Calculated properties

Crystal & Case & Functional & Zn-As distance at the transition state (a bond that the reaction forms) [Å] & C-As distance at the transition state (a bond that the reaction forms) [Å] & Zn-C distance at the transition state (a bond that the reaction breaks) [Å] & Lower bound on the transition state's imaginary frequency [cm-1] \\
\hline
bare GaAs(001)-β2(2×4) & reaction Zn(C2H5)2(g) → ZnC2H5* + C2H5* (dissociative adsorption) at the two atoms of one dimer (bare As and bare As), the dimer is a top one, 2.55 nm² cell & r2SCAN+rVV10 & 5.22 & 2.25 & 2.29 & 92 \\